Simulation summary

[DFT (PBE)] ordered CdTe0.5Se0.5 (P-4m2), neutral vacant Se site, 32 atoms per supercell, pure elements as reference: E_form = 2.55 eV
[PET-MAD-S 1.6 (machine-learned potential)] A15 Nb3Sn (Pm-3n), neutral vacant Sn site, 32-atom host supercell, Sn-rich regime: E_form = 4.31 eV
[DFT (PBEsol)] Cd1 Te3 Zn2 (P3m1), neutral interstitial F, 24 atoms per supercell, pure elements as reference: E_form = -1.89 eV
[DFT (PBEsol)] Co2 Hf1 (Fd-3m), neutral Co on the Hf site, 24-atom host supercell, Hf-rich regime: E_form = 1.88 eV
[DFT (r2SCAN)] ordered CsCl0.5I0.5 (R-3m), neutral interstitial Cl, 28 atoms per supercell, pure elements as reference (remark: doubtful: it includes the strain energy of another functional's geometry): E_form = 0.78 eV
[DFT (PBE)] Cd1 Mg1 O6 Zn4 (P2/m), neutral vacant O site (site 3 of 4), 24 atoms per supercell, pure elements as reference (remark: doubtful: it includes the strain energy of another functional's geometry): E_form = 3.80 eV
[DFT (PBE)] HfTiN2 (P4/mmm), neutral N vacancy (next to 4 Hf and 2 Ti), 32-atom cell, from the pure elements (remark: doubtful: it includes the strain energy of another functional's geometry): E_form = 3.52 eV
[DFT (PBEsol)] Ga6 N5 P1 (P3m1), neutral vacant Ga site (site 6 of 6), 36 atoms per supercell, pure elements as reference: E_form = 4.59 eV
[PET-OMat-S (machine-learned potential)] Cd1 S4 Se2 Zn5 (P3m1), neutral Se on the Zn site (site 5 of 5), 36 atoms per supercell, pure elements as reference: E_form = 3.35 eV
[DFT (r2SCAN)] Li2CaSiO4 (I-42m), neutral Ca vacancy, 32-atom cell, from the pure elements: E_form = 9.97 eV
[DFT (PBEsol)] Co3S4 (I41/amd), neutral S interstitial, 28-atom cell, Co-rich: E_form = 3.41 eV
[PBE+D3] Cd1 Mg3 O6 Zn2 (P3m1), neutral vacant Zn site (site 1 of 2), 36 atoms per supercell, pure elements as reference (remark: doubtful: it includes the strain energy of another functional's geometry): E_form = 5.76 eV
[DFT (PBE)] Ba1 F1 P1 Zn1 (P4/nmm), neutral vacant F site, 32 atoms per supercell, pure elements as reference (remark: doubtful): E_form = 5.67 eV
[DFT (PBEsol)] Al3GaN4 (Pm-3m), neutral N vacancy (next to 4 Al and 2 Ga), 32-atom cell, from the pure elements: E_form = 4.73 eV
[RPBE] ordered W0.5Mo0.5S0.5Se1.5 (P3m1), neutral S on the W site, 24 atoms per supercell, pure elements as reference (remark: doubtful: it includes the strain energy of another functional's geometry): E_form = 6.14 eV
[DFT (PBEsol)] ordered ZnTe0.75S0.25 (P-43m), neutral Te on the Zn site, 32 atoms per supercell, pure elements as reference: E_form = 2.66 eV